Formula; Space group; Functional; Result
Ti2Co2BiSb; Pm; HSE; computed electronic band gap 1.25 eV
MnRhSi; Ima2; r²SCAN; ΔE_f -0.72 eV atom⁻¹
Ti2(PO4)2(SO4); Cc; r²SCAN; ΔE(VB1–VB2) 0.05 eV
KCdZn2(BO3)2F; P-31c; r²SCAN; "hole effective mass m_h* in the (001) plane 2.5 m_e; hole eff. mass (c direction) 37 m_e"
Ti3Co2Ni; P-3m1; r²SCAN; "number of electrons in occupied 3d states per Ti atom 3.0; titanium 3d band centre (filled states only, Fermi level at zero) -2.23 eV; number of electrons in occupied 3d states per Co atom 7.8; cobalt 3d band centre (filled states only, Fermi level at zero) -2.64 eV; number of electrons in occupied 3d states per Ni atom 8.8; nickel 3d band centre (filled states only, Fermi level at zero) -2.58 eV"
Tl2CuMnS4; Fddd; r²SCAN; "E_hull 54 meV atom⁻¹; crystal binding energy relative to isolated atoms 3.38 eV atom⁻¹; crystal density 5.61 g cm⁻³; spin-orbit-corrected formation energy per atom -0.456 eV atom⁻¹"
LiPuAs2; Pm; r²SCAN; volume per atom 20.4 A^3/atom
Ti6CN5; C2/m; r²SCAN; ρ × λ (worst axis) 14.2 ×10⁻¹⁶ Ω m²
AlHTe; P1; r2SCAN+rVV10 shifted to the HSE06 gap; "static refractive index n(0) 2.42; high-frequency relative permittivity 5.86; refractive index n (λ = 589 nm) 2.62; Δn(λ → ∞) 0.247; optical anisotropy Δn (589 nm) 0.317; direct optical absorption onset E_onset at 1 μm⁻¹ 3.09 eV"
Rb2SeS2; Cmc21; HSE; computed electronic band gap 2.06 eV
KCu2FeCl6; P-1; r2SCAN+U+rVV10; local magnetic moment on Fe 3.57 μ_B
CuAsTeSe; R3m; r2SCAN+rVV10; "in-plane electron effective mass m*_ab 0.37 m_e; conduction-band effective mass along c 0.60 m_e"
MnFeCuGe2; Pmma; r²SCAN; "average QTAIM charge of Mn 0.43 e; average QTAIM charge of Fe 0.18 e; average QTAIM charge of Cu 0.00 e; average QTAIM charge of Ge -0.30 e"
PdPt3Se8; R-3m; r2SCAN+rVV10; "bare plasma frequency ω_pl 0.57 eV; Fermi-surface rms average of v_F 2.15 ×10⁵ m/s; figure of merit ρ_0λ 366 ×10⁻¹⁶ Ω m²; minimum unscreened plasma frequency 0.53 eV; highest plasma frequency ω_p in any direction 0.64 eV; ρλ along the most favorable axis 263 ×10⁻¹⁶ Ω m²"
BaCaMg; P4/nmm; r²SCAN; "ρ × λ (worst axis) 61.6 ×10⁻¹⁶ Ω m²; current spin polarisation P -1 %"
Ca2LaZn4; Immm; r²SCAN; "intensity reflection coefficient at 450 nm 64 %; intensity reflection coefficient at 550 nm 66 %; intensity reflection coefficient at 633 nm 74 %; intensity reflection coefficient at 650 nm 73 %"